Computed values

According to PBE, ReMn2Cu3Al6 [C2/m] (+3% uniaxial strain along [001]) has a lattice parameter a of 12.14 Å, a b-axis lattice constant of 4.051 Å, a lattice parameter c of 7.845 Å, a D$_{calc}$ of 6.561 g/cm³, an avg. NN distance r$_{NN}$ of 2.593 Å and a distance from manganese to the closest atom in its first coordination shell of 2.580 Å. At the PBEsol level, In$_2$TlScBr$_6$ [Fm-3m, cubic] (at 8 GPa) shows a lattice parameter a of 10.48 Å, a D$_{calc}$ of 5.533 g/cm³ and an avg. NN distance r$_{NN}$ of 2.754 Å. At the PBE level, Mn$_2$V$_4$Si$_3$Ge$_2$ [Ibam, orthorhombic] shows a lattice parameter a of 7.577 Å, a b-axis lattice constant of 15.73 Å and a lattice parameter c of 4.864 Å. At the PBEsol level, Co2PtNiSi4 [Pm] (-0.5% biaxial strain in the (001) plane) shows a lattice parameter a of 5.133 Å, a b-axis lattice constant of 3.316 Å, a lattice parameter c of 5.792 Å, a D$_{calc}$ of 8.152 g/cm³, an avg. NN distance r$_{NN}$ of 2.278 Å and a distance from platinum to the closest atom in its first coordination shell of 2.373 Å.